At the r2SCAN+D3(BJ) level, ScSb3Se4Te2 (space group Cm) (-2% uniaxial strain along [010]) shows an electron band mass of 0.32 m_0. According to PBEsol, RbCrSe2O8 (space group P-3) (remark: doubtful) has an electron band mass of 2.81 m_0. According to r²SCAN, Ni2BrCl3 (space group P-1) (P-1 site ordering, fraction of unlike pairs = 50%) has an electron band mass of 1.09 m_0. According to LDA, sulfur dioxide (space group Aea2) (at a pressure of 6 GPa) has an electron band mass of 1.23 m_0. According to LDA, carbon diselenide (space group Pa-3) (at a pressure of 0.5 GPa) has an electron band mass of 1.31 m_0. According to AM05+U, Sr2ZrTiO6 (space group P4/mmm) (in the Ca2ZrTiO6 lattice) (remark: doubtful) has an electron band mass of 0.70 m_0. At the GLLB-SC level, Al6Se5S (space group P3m1) ((0001) plane strained biaxially by +3%, remaining dimensions unchanged) shows an electron band mass of 0.54 m_0. According to AM05, CaIn2PbCl6 (space group R3) has an electron band mass of 1.63 m_0. According to r²SCAN, BaAl2HfO6 (space group R-3) has an electron band mass of 0.59 m_0. At the SG4 level, Mg3Cd2BeSe6 (space group P3m1) shows an electron band mass of 0.15 m_0. At the r2SCAN+rVV10 level, Ge6HfSe8 (space group R-3) shows an electron band mass of 0.40 m_0. According to r²SCAN, Al6Si5 (space group R-3c) (at a pressure of 15 GPa) has an electron band mass of 0.22 m_0. At the r²SCAN level, CsRbSrH4 (space group Cmcm) shows an electron band mass of 0.78 m_0. In experiments on unstrained C (diamond, Fd-3m), the electron mass is 0.386 m_e (single crystal, conductivity, time-resolved cyclotron resonance). At the PBEsol level, carbon (space group C2/m) (uniaxial strain ∥ [100]: +1%, transverse dimensions constant) shows an electron band mass of 0.45 m_0. According to LDA, TlRbSn2O3 (space group R-3m) has an electron band mass of 0.43 m_0. At the PBEsol level, θ-alumina (space group C2/m) (+3.38% [100]/[010] shear strain) (remark: doubtful: the differences between the cells may be largely numerical noise or rounding) shows an electron band mass of 0.37 m_0. According to mTASK, C6H4ClNO (space group P2_1) (at a pressure of 1 GPa) (remark: doubtful) has an electron band mass of 5.27 m_0. At the HSE06 level, Ba3ZnP2O (space group P4/mmm) shows an electron band mass of 0.47 m_0. At the optB88-vdW level, NaAc2FeO6 (space group Fm-3m) (remark: not the ground state) shows an electron band mass of 1.13 m_0. At the r²SCAN level, ScBr2I (space group C2/m) (+2.4% biaxial strain in the (001) plane, other dimensions held) (remark: doubtful) shows an electron band mass of 1.96 m_0. According to PBEsol, AlGeTaO6 (space group P4_2nm) has an electron band mass of 0.70 m_0. According to HSE06, ScAgCr2O8 (space group I-4m2) (at a pressure of 8 GPa) has an electron band mass of 1.20 m_0. According to PBEsol+D3(BJ), Al2ClBr5 (space group Pm) has an electron band mass of 0.61 m_0. At the LDA level, GeSi11 (space group P31m) (remark: doubtful) shows an electron band mass of 0.27 m_0. At the vdW-DF2 level, Mg4ZnSeTe4 (space group I-4m2) shows an electron band mass of 0.15 m_0. According to rev-vdW-DF2, GaBr2I (space group C2/m) has an electron band mass of 0.46 m_0. At the PBEsol level, FrKMnF5 (space group Pmmm) (remark: doubtful) shows an electron band mass of 8.58 m_0. At the rVV10 level, C2H4Se2 (space group Pna2_1) shows an electron band mass of 2.02 m_0. At the PBEsol level, Ba3Y4O9 (space group R3) (+1% biaxial strain parallel to (10-10)) shows an electron band mass of 0.52 m_0. At the r²SCAN level, Rb2SeCl4Br2 (space group I4/mmm) shows an electron band mass of 0.50 m_0. According to r²SCAN, AgC2N3 (space group Pnma) (-1.5% biaxial strain in the (001) plane) (remark: doubtful) has an electron band mass of 0.80 m_0. According to LAK, Sn5Ge3O8 (space group P4mm) has an electron band mass of 0.29 m_0.